Calculated properties

Compound, Space group, Case, Theory, Remark, Result
Sc₃GaP₄, "Pm, no. 6", -, r2SCAN, -, volume 22 Å³ per atom
LiYRhP, F-43m, -, LDA, -, volume 15 Å³ per atom
ordered In₀.₆Al₀.₄P₀.₂Sb₀.₈, "R3m, no. 160", "+3% (0001) biaxial strain, out-of-plane dimension fixed", PET-OMat-S (machine-learned potential), -, lowest zone-center optical phonon frequency (negative if imaginary) 26.32 cm^-1
MoCu₂, "R3̄m, no. 166", -, HSE06, -, E_form 0.3 eV/atom
ordered W₀.₂₅Mo₀.₇₅Se₂, "P6̄m2, no. 187", -0.75% strain applied along the [112̄0] axis, PET-OMAD-S+D3(BJ) (machine-learned potential), -, energy relative to the unstrained structure 0.595 meV per atom; applied uniaxial stress (σ > 0 for tension) -1.372 GPa
ordered In₀.₄Al₀.₆As, "I4̄m2, no. 119", -, LDA, -, volume 24 Å³ per atom
Zr₃Ir₂RhAl₃, "P6̄2m, no. 189", -, r2SCAN, -, a-axis length 7.143 angstrom; c lattice constant 3.513 angstrom; mass per unit volume 9.005 g/cm^3; average nearest-neighbour interatomic distance 2.655 angstrom
L12 Au₃Cu, -, "+2% (110) biaxial strain, out-of-plane dimension fixed", PET-MAD-S 1.6 (machine-learned potential), -, lowest zone-center optical phonon frequency (negative if imaginary) 57.61 cm^-1
ordered Sn₀.₂₅Si₀.₂₅Ge₀.₅, "R3m, no. 160", biaxially strained by -1.5% in the (0001) plane, GAM, -, volume 26 Å³ per atom
Ba₂MnZn₂As₂O₂, "I4/mmm, no. 139", -, r2SCAN, without LO-TO splitting, top zone-centre optical mode 394 cm^-1
EuB₂, "I4/mmm, no. 139", at the lattice parameters of EuC₂, HSE06, -, magnetic moment 2.3 μB/atom
MgLu₃O, "Pm3̄m, no. 221", -, r2SCAN, -, elastic Debye temperature θD 294.9 K